First-principles data

trigonal HfTaS₃Te (P3m1, #156) was studied in r2SCAN (remark: doubtful), where its DOS within ~0.2 eV of EF equals 0.459 states/eV per atom.